First-principles data

crystal	symmetry	system	functional	remark	result	expt.
BaSrMgAsP	Cmc21	electrons	HSE06 with spin–orbit coupling	-	(PF/τ)_max (300 K) 4.7 ×10¹⁰ W/(m K² s); (PF/τ)_max (600 K) 16 ×10¹⁰ W/(m K² s); (PF/τ)_max (900 K) 31 ×10¹⁰ W/(m K² s)	-
graphite (C)	P63/mmc	at 300 K	r2SCAN+rVV10	-	lattice thermal conductivity 1100 W/m·K; monoisotopic lattice thermal conductivity 1200 W/m·K; lattice thermal conductivity at a grain size of 100 nm 250 W/m·K; lattice thermal diffusivity αL 710 mm²/s; volumetric heat capacity at constant volume 1.61 MJ/(m³ K); heat-capacity-weighted anharmonic linewidth (% of frequency) 0.20	thermal conductivity 175 W/(m K) (graphite, 273 K, Acheson (artificial) graphite)
Ag₂CoAlF₇	P-1, #2	-	r2SCAN+U	-	formation energy relative to the convex hull 6 meV atom⁻¹; crystal density 5.19 g/cm³	-
ordered Sr₀.₇₅Ca₀.₂₅Se	P4/mmm, #123	holes	HSE06 with spin–orbit coupling	-	absolute Seebeck coefficient S(T = 900 K) at doping level N = 1e+18 cm⁻³ 643 uV/K; absolute Seebeck coefficient S(T = 900 K) at doping level N = 1e+19 cm⁻³ 445 uV/K; absolute Seebeck coefficient S(T = 900 K) at doping level N = 1e+20 cm⁻³ 253 uV/K; absolute Seebeck coefficient S(T = 900 K) at doping level N = 1e+21 cm⁻³ 104 uV/K	-
ε-GaTe	-	-	r2SCAN and r2SCAN+rVV10	-	ion-clamped dielectric constant 8.55; vibrational part of the static dielectric constant 1.69; optical refractive index 2.92; birefringence Δn 0.397; below-bandgap Fresnel reflectance 0.240; clamped-ion polarisability 10.4 Å³ per formula unit	GaTe (C2/m): electronic permittivity 6.2
CuSbAs₂	I-42d, #122	-	r2SCAN+rVV10	-	volume per atom 23.9 Å^3/atom	-
Bi₂MgTe₄	R-3m, #166	-	r2SCAN with spin–orbit coupling	The undoped crystal's own electrons and holes change the coefficient by 10 μV/K or more up to 10¹⁸ per cm³ at 300 K, up to 10¹⁹ at 600 K and up to 10²⁰ at 900 K, and the second set's often at heavier doping and lower temperature too. Those values, of which some even have their sign reversed, hang on the gap, and on giving electrons and holes the same relaxation time. r2SCAN usually makes a gap too narrow. HSE06 gives these bands a gap of 0.16 eV	intrinsic σ/τ along the a axis at 300 K 0.14 ×10¹⁸ per Ω m s; intrinsic σ/τ along the a axis at 600 K 0.89 ×10¹⁸ per Ω m s; intrinsic σ/τ along the a axis at 900 K 2.1 ×10¹⁸ per Ω m s; intrinsic c-axis conductivity normalised by the relaxation time τ at 300 K 0.021 ×10¹⁸ per Ω m s; intrinsic c-axis conductivity normalised by the relaxation time τ at 600 K 0.12 ×10¹⁸ per Ω m s; intrinsic c-axis conductivity normalised by the relaxation time τ at 900 K 0.28 ×10¹⁸ per Ω m s	-
pyrochlore Bi2Sn2O7	Fd-3m	-	HSE06	-	ion-clamped dielectric constant 5.11; optical refractive index 2.26; birefringence Δn 0.000; below-bandgap Fresnel reflectance 0.149; clamped-ion polarisability 20.7 Å³ per formula unit	-
Sr₃BiN	Pm-3m, #221	-	r2SCAN and r2SCAN+rVV10	-	ε(0) 27.9	-
BaBi₂Ga₂O₇	C2, #5	-	r2SCAN	signs depend on the cell's orientation	d34 8.0 pC/N; d36 3.1 pC/N	-
double half-Heusler Ti₂Ni₂InSb	-	-	HSE06 with spin–orbit coupling	-	300 K thermoelectric power (TEP) without doping -374 uV/K; 600 K thermoelectric power (TEP) without doping -203 uV/K; 900 K thermoelectric power (TEP) without doping -161 uV/K	-
Nb₄NiP	P4/mcc, #124	-	r2SCAN	-	niobium phonon band centre 171 cm^-1; nickel phonon band centre 229 cm^-1; phosphorus phonon band centre 315 cm^-1	-
Ba₂ZnSb₂	Ibam, #72	conduction electrons	r2SCAN with spin–orbit coupling	The undoped crystal's own electrons and holes change the coefficient by 10 μV/K or more up to 10¹⁹ per cm³ at 600 K and up to 10²⁰ at 900 K, and the second set's often at heavier doping and lower temperature too. Those values, of which some even have their sign reversed, hang on the gap, and on giving electrons and holes the same relaxation time. r2SCAN usually makes a gap too narrow. HSE06 gives these bands a gap of 0.58 eV	absolute Seebeck coefficient S(T = 300 K) at doping level N = 1e+18 cm⁻³ -521 uV/K; absolute Seebeck coefficient S(T = 300 K) at doping level N = 1e+19 cm⁻³ -327 uV/K; absolute Seebeck coefficient S(T = 300 K) at doping level N = 1e+20 cm⁻³ -154 uV/K; absolute Seebeck coefficient S(T = 300 K) at doping level N = 1e+21 cm⁻³ -45 uV/K	-
LiSrPO₄	P6₁, #169	temperature: 300 K	r2SCAN	-	κ_lat (a axis) 1.5 W/m·K; κ_lat (b axis) 1.5 W/m·K; lattice thermal conductivity along the c axis 2.0 W/m·K	-
ZnBeSe₂	Pmn2₁, #31	-	r2SCAN	-	specific heat cv at 298 K 0.377 kJ/(kg K)	-
2H-PbI₂	-	-	r2SCAN+rVV10	-	specific heat cv at 298 K 0.161 kJ/(kg K)	-